Compound; Space group; Functional; ρλ along the worst axis [×10⁻¹⁶ Ω m²]
monoclinic NbNi2Te3; P21/m; r2SCAN+rVV10; 155